Within AM05, Ba3PbNb2O9 in P63/mmc (+1% biaxial strain in the (0001) plane) is found to have a calculated band gap of 2.63 eV.